| Compound | System | Method | Remark | Result |
|---|---|---|---|---|
| In-Ga-Zn oxide (amorphous, 1:3:2 metal atomic ratio) | O atom (neighbours Ga at 1.90 Å (which has 4 O), Ga at 2.04 Å (5 O), Zn at 2.05 Å (4 O); 2.38 Å from the defect) at an O vacancy (charge +2; the missing O was bonded to 2 In, 1 Ga and 1 Zn; nearest metals In at 2.1 Å, Ga at 2.2 Å, Zn at 2.5 Å, Zn at 3.6 Å and In at 3.6 Å) | LAK with a full core hole on r2SCAN geometries | such values missed their lab check; a learned potential made the glass | chemical shift of the O K absorption edge onset vs. the same atom with the defect absent -0.17 eV; ΔE_centroid (O K-edge XAS, relative to the same atom without the defect) -0.67 eV |
| nitrided Ge(001)/GeO₂ stack | Ge atom (bonded to 3 O at 1.74 to 1.76 Å and 1 N at 1.84 Å; 1.6 Å into the amorphous GeO2 from the interface) in a stack | PBEsol ΔSCF on HSE06 geometries | atoms' shifts narrowly missed their lab check; one small model of the interface; includes this model's interface dipole | Ge 2p binding energy shift relative to the average inside the Ge layer 1.62 eV; Ge 2p binding-energy shift in the initial-state approximation, referenced to the mean line inside the germanium 0.15 eV; final-state contribution to the Ge 2p core-level shift relative to the mean line inside the germanium 1.47 eV |
| gaseous AsH2(NHtBu) | name: (tert-butylamino)arsine | ωB97X-D3(BJ) | - | Hirshfeld charge on As 0.15 e; q_min (Hirshfeld, one terminal H on central As) -0.04 e; Hirshfeld charge of the most positive terminal H attached to the central As -0.02 e; Hirshfeld charge on the tert-butylamido ligand -0.09 e |
| gas-phase ligand exchange between NbI₅ and Al(CH₃)₃ to form Nb(CH₃)I₄ and Al(CH₃)₂I | - | ωB97M-V on a saddle from the learned potential OrbMol-v2 | not checked against measurements; DFT didn't confirm this saddle | electronic energy of the transition state for step 1 of 2 on the singlet pathway relative to the separated reactants -41.4 kJ mol⁻¹ |